At the DFT (r2SCAN) level, La3Y3P2As4 in C2 shows a volume of 26.6 Å³/atom.

According to hybrid DFT (HSE06), RbO2I in Cmcm has a volume of 22.3 Å³/atom.

According to vdW-DF, neutral Vac_Al in barium silver aluminum hydride (BaAgAlH6) in F-43m (calculated in a cell of 36 atoms) has a density of states within about 0.4 eV of the Fermi level of 0.145 states/eV per atom.

According to DFT-PBEsol, Au_Ni in Mg2Sc3Ni3 intermetallic in P6_3/mcm (substitution level 1/12) has a density of states within about 0.4 eV of the Fermi level of 0.802 states/eV per atom.